With DFT-PBEsol, we obtain for the (010) surface of Ge₅Si (P2₁/m) (hydrogen-terminated film, 8.0 Å thick) a surface energy γ relative to the bulk crystal and gas-phase H₂ of 0.296 J/m^2. With DFT (LDA), we obtain for a neutral Fr vacancy (12-fold site) in Fr3IrF6 (Fm-3m) (40-atom cell) a total magnetization of the cell of 1 μB and a largest atomic spin magnetic moment of 0.192 μB.